[ωB97X-D3(BJ)] gaseous Mn(OAc)2⁺, quintet, cation of: bis(acetato)manganese: zero-point energy = 2.821 eV
[ωB97X-D3(BJ)] gaseous AlCl(NH2), name: amidochloroaluminium: zero-point energy = 0.729 eV, lowest harmonic wavenumber = 176 cm-1, highest harmonic wavenumber = 3703 cm-1